Q: What does DFT-r2SCAN give for AlB2N3 (P3m1)?
A: The lattice constant a is 2.752 Å, the lattice constant c is 6.763 Å, the density is 3.392 g/cm³, the mean distance to the nearest neighbour is 1.593 Å, the shortest distance from B to its first shell of neighbours is 1.522 Å and the longest distance from B to its first shell of neighbours is 1.677 Å.

Task: estimate the PET-MAD-S 1.6 (machine-learned potential) result for Ga4PBi3 (R3m).
Answer: lowest optical phonon at the zone centre (negative if imaginary) 32.99 cm⁻¹

Task: estimate the DFT-PBEsol result for MgGeN2 (I-42d).
Answer: elastic constant C13 135.5 GPa, elastic constant C33 176.1 GPa, elastic constant C44 134.7 GPa, Poisson's ratio (Hill average) 0.283, longitudinal speed of sound in a polycrystal 7.692 km/s and transverse speed of sound in a polycrystal 4.230 km/s

Q: What does DFT-PBEsol give for MgCd2HgTe4 (Pm)?
A: The formation energy is -0.43 eV per atom.

Measurements on MgGeP2 (sphalerite, F-43m) find a band gap of 2.0 eV.
Q: What does DFT-HSE06 give for MgGeP2 (I-42d)?
A: The theoretical band gap is 2.11 eV.

Task: estimate the DFT-r2SCAN result for AgHgInSe3 (Cm) (remark: without LO-TO splitting).
Answer: highest zone-center phonon frequency 215 cm⁻¹

Task: estimate the DFT-HSE06 result for Cu10SnGe (C2/m) (external pressure of 6 GPa).
Answer: volume 12.5 Å³ per atom

Task: estimate the DFT-PBEsol result for AuPt3 (I4/mmm).
Answer: density of states within about 0.2 eV of the Fermi level 1.406 states/eV per atom, mean Fermi velocity 3.194 10⁵ m/s, Drude plasma energy (mean over directions) 5.941 eV, Drude plasma energy (in the basal plane) 6.079 eV, Drude plasma energy (along c) 5.657 eV and resistivity times mean free path, ρλ (mean over directions) 6.429 10⁻¹⁶ Ω m²